* PbHg$_{4}$S$_{4}$Se (No. 160): HSE calculated bandgap 0.81 eV